{"formula": "Zn4Pt5Zr", "sg": "P4/mmm", "xc": "LDA", "remark": "doubtful: it includes the strain energy of another functional's geometry", "E_f [eV per atom]": -0.64}
{"formula": "NiAu2Zn3", "sg": "P4/mmm", "xc": "LDA", "remark": "doubtful: it includes the strain energy of another functional's geometry", "E_f [eV per atom]": -0.22}
{"formula": "Al3As2Sb", "sg": "P6_3mc", "xc": "MACE-MPA-0+D3(BJ) (machine-learned potential)", "E_f [eV per atom]": -0.28}
{"formula": "CuMgNaF6", "sg": "P312", "xc": "mBEEF", "remark": "doubtful: it includes the strain energy of another functional's geometry", "E_f [eV per atom]": -2.71}
{"formula": "NbPd2", "sg": "I4/mmm", "xc": "r2SCAN+rVV10", "E_f [eV per atom]": -0.40}
{"formula": "Sn4Pb4S4Te3Se", "sg": "Cm", "xc": "LDA", "remark": "doubtful: it includes the strain energy of another functional's geometry", "E_f [eV per atom]": -0.43}
{"formula": "InCaCsBr6", "sg": "P312", "xc": "HSE06", "E_f [eV per atom]": -1.68}
{"formula": "Al3InP2Sb2", "sg": "C2", "xc": "MS2", "remark": "doubtful: it includes the strain energy of another functional's geometry", "E_f [eV per atom]": -0.39}
{"formula": "Na2Li2V4SeS7", "sg": "Cm", "xc": "r2SCAN", "E_f [eV per atom]": -1.25}
{"formula": "B2NP", "sg": "Pmn2_1", "xc": "r2SCAN", "E_f [eV per atom]": -0.36}
{"formula": "CsRbLi2Mo2O8", "sg": "P3", "xc": "r2SCAN", "E_f [eV per atom]": -2.31}
{"formula": "Sn3MoHfSe10", "sg": "Cm", "xc": "vdW-DF-cx", "remark": "doubtful: it includes the strain energy of another functional's geometry", "E_f [eV per atom]": -0.53}
{"formula": "Li2HfBr6", "sg": "P-31m", "case": "sheet, 1 layer", "xc": "SevenNet-0+D3(BJ) (machine-learned potential)", "E_f [eV per atom]": -1.69}
{"formula": "NbTaSr3O8", "sg": "R3m", "xc": "r2SCAN", "E_f [eV per atom]": -3.21}
{"formula": "GaCdZn2Rh8Sc4", "sg": "I4/mmm", "xc": "BEEF-vdW", "E_f [eV per atom]": -0.80}
{"formula": "VCl3", "sg": "C2/m", "case": "nanosheet, 1 layer", "xc": "r2SCAN+D3(BJ)", "remark": "doubtful", "E_f [eV per atom]": -1.60}